DFT results

crystal & space group & case & theory & remark & result \\
\hline
cubic potassium thallium molybdenum fluoride KTl₂MoF₆ & Fm3̄m & - & r2SCAN+U & the magnetic order is undecided & net magnetic moment μ 0.30 μB per atom \\
Rb2Ti4O9 & C2/m & - & r2SCANh & without LO-TO splitting & highest-frequency Γ mode without LO–TO splitting 935 cm-1 \\
Ce3Al & P63/mmc & - & DFT (r2SCAN) & the magnetic order is undecided & net magnetic moment μ 0.00 μB per atom \\
rhombohedral rubidium silver phosphide Rb₃Ag₃P₂ & R3̄m & (0001) surface & r2SCAN+rVV10 & - & surface formation energy 0.36 J/m^2 \\
Hf3SiC2 & P63/mmc & - & r2SCAN, from the Fermi surface & - & average plasma frequency 4.95 eV \\
InAlO3 & P63/mmc & - & DFT (r2SCAN) & - & mass density 5.80 g/cm^3; formation energy with respect to competing phases 32 meV/atom; cohesive energy Ec 5.45 eV/atom \\
tetragonal PrAsSe & P4/nmm & gap: HSE06 & Meep, on r2SCAN+rVV10 & - & mask ΔBF between two pitches 8.1 nm; photomask dense-line image contrast 92.9 % \\
orthorhombic magnesium titanium nitride Mg₄TiN₄ & Cmcm & (110) surface & DFT (r2SCAN) & - & surface formation energy 1.36 J/m^2 \\
CuMnVO4 & Cmcm & gap: HSE06, wavelength: 589, thickness: 500 & r2SCAN+U with independent particles and HSE06's gap, where absorption reaches 1 per μm & by direct transitions alone, 0.10 eV above the indirect gap & E(α = 1 μm⁻¹) 2.52 eV \\
CrSb3(PO4)6 & R3 & - & r2SCAN+U & - & formation energy -2.21 eV/atom \\
Y4Al2O9 & P21/c & - & a fit to the RPA's screening (on r2SCAN's bands) & - & reciprocal screening length 1.37 Å⁻¹ \\
Sc4GaS3 & I4/mmm & - & DFT (r2SCAN) & - & λ⟨ω²⟩ (r2SCAN, with any SOC correction) 163 meV²; Allen–Dynes logarithmic average frequency 24.7 meV \\